Simulation summary

| Crystal | Symmetry | System | Functional | Result |
|---|---|---|---|---|
| bismuth sulphide | #186 | temperature: 300, bands: hse06, carriers: electrons, doping: 19 | AMSET (r2SCAN's bands fitted to HSE06's, with spin-orbit coupling) | share of polar phonons in the pure crystal's scattering of electrons at 300 K 96 %; Seebeck coefficient with 10¹⁹ electrons per cm³ at 300 K by AMSET -170 μV/K |
| Au3 K3 P2 | #166 | temperature: 300, carriers: electrons, doping: 19 | r2SCAN | share of polar phonons in the pure crystal's scattering of electrons at 300 K 96 %; rate at which polar phonons scatter electrons in the pure crystal at 300 K 123.6 per ps; electrons' deformation potential 1.2 eV; electronic permittivity, as AMSET was given it 7.3; static permittivity, as AMSET was given it 13.7; polar phonon's effective energy 14 meV |
| Ag3 Ta1 Te4 | #215 | temperature: 300, bands: hse06, carriers: electrons, doping: 19 | AMSET without the carriers' screening of phonons (r2SCAN's bands fitted to HSE06's, with spin-orbit coupling) | share of polar phonons in the pure crystal's scattering of electrons at 300 K 77 %; rate at which polar phonons scatter electrons in the pure crystal at 300 K 41.0 per ps; Seebeck coefficient with 10¹⁹ electrons per cm³ at 300 K by AMSET -444 μV/K |